When the (010) surface plane of orthorhombic molybdenum hemicarbide (slab thickness = 12.0 Å) is calculated with PBEsol, the density of states within about 0.2 eV of the Fermi energy is 0.624 states/eV per atom.